Simulation summary

Ga$_\text{Ge}$ in IrGe$_2$ [Fm$\bar{3}$m, cubic] (1/16 substitution) was studied in DFT-HSE06, where its substitutional energy equals -0.23 eV. Within DFT-PBEsol, Ba$_\text{K}$ (next to 4 F and 2 H) in K$_2$HF [P4/mmm, tetragonal] (1/16 substitution) is found to have a substitutional energy of 0.80 eV. Se$_\text{Br}$ (site 3 of 4) in Sc$_7$CBr$_{12}$ [R3, rhombohedral] (1/24 substitution) was studied in PET-OMat-S (machine-learned potential), where its substitutional energy equals 0.62 eV. Within DFT-PBEsol, Sb$_\text{Hf}$ in B1 HfN (1/27 substitution) is found to have a substitutional energy of 7.23 eV.